{"formula": "Al3 In1 Ir4 Rh4 Zn4", "sg": "P-42m, no. 111", "xc": "DFT (r2SCAN)", "remark": "doubtful", "density of states N(E) averaged over approximately E_F ± 0.4 eV [states/eV per atom]": 0.288}
{"formula": "BaB₆ (barium hexaboride)", "sg": "Pm-3m, no. 221", "case": "(1 1 0) surface, 6.0 Å film", "xc": "DFT (r2SCAN)", "remark": "doubtful: the gap is so narrow that the bands may be crossed or inverted", "calculated E_g (direct) [eV]": 0.520}
{"formula": "Hf4 Sc1 Zn5", "sg": "P4/mmm, no. 123", "case": "(1 1 0) surface, 4.6 Å film", "xc": "r2SCAN+SOC", "remark": "doubtful: it includes the strain energy of another functional's geometry", "surface energy γ [J/m2]": 1.83}
{"formula": "Al4 Ir3 Rh1", "sg": "I4/mmm, no. 139", "xc": "r2SCAN+SOC", "remark": "doubtful: it includes the strain energy of another functional's geometry", "formation enthalpy [eV per atom]": -1.05}